Computed values

non-crystalline Ga-Zn oxide of metal composition Ga:Zn = 1:1, O atom (bonded to 4 Zn; 3.03 Å from the defect) at interstitial H (charge -1; as H on metal; nearest metals Zn at 1.6 Å, Zn at 1.9 Å, Ga at 2.2 Å, Ga at 3.0 Å and Ga at 3.1 Å) / DFT-r2SCAN (remark: such values missed their lab check; a learned potential made the glass; usually not the lowest form at this charge) / C_Q(¹⁷O): 2.19 MHz / EFG asymmetry parameter η: 0.41